Computed values

TaNbAu6Zn4 in P4/mmm (2 + 2 superlattice) was studied in DFT (PBEsol), where its E_form equals -0.20 eV/atom.
Within r2SCAN meta-GGA, TaNbPd in P4/mbm (1 + 1 superlattice) is found to have an E_form of -0.09 eV/atom.